Computed values

According to PBE, the (010) surface of Nb3CN2 (Immm) (4.4 Å film) has a surface energy σ of 1.23 J m-2. According to SevenNet-0 (machine-learned potential), the (110) surface of fcc Ir (Fm-3m) (6.8 Å film) has a surface energy σ of 3.16 J m-2. At the PBEsol level, Sc3Al2N5(100) (#12) (8.8 Å thin film) shows a surface energy σ of 3.47 J m-2. According to PBE, α-CdSO4(100) (13.1 Å thin film) has a surface energy σ of 0.31 J m-2.